* monoclinic hafnium dioxide (P2_1/c, monoclinic), Li_Hf, net spin 1 μB at charge -2 and 0 μB at charge -3: DFT-r2SCAN (remark: one charge is never the lowest (negative U); such energies were too low in their lab check) vertical emission energy for recombination of a conduction band electron with the defect in charge state -2 2.69 eV
* diamond cubic elemental silicon, Ta_i, net spin 2 μB at charge +1 and 1 μB at charge 0: HISS (remark: the spin is unsure; such values missed their lab check) vertical emission energy for recombination of a conduction band electron with the defect in charge state +1 0.45 eV, vertical excitation energy from the defect level to the CBM, initial charge state 0 0.63 eV, Eem for hole capture at q = 0 (vertical, if radiative) 0.79 eV, Franck-Condon photoionization energy for hole release from charge +1 0.97 eV
* β-Si3N4 (P63/m), interstitial C, net spin 2 μB at charge 0 and 1 μB at charge -1: HISS (remark: such values missed their lab check) vertical emission energy for recombination of a conduction band electron with the defect in charge state 0 2.21 eV, vertical excitation energy from the defect level to the CBM, initial charge state -1 5.32 eV, Eem for hole capture at q = -1 (vertical, if radiative) 1.30 eV, Franck-Condon photoionization energy for hole release from charge 0 4.41 eV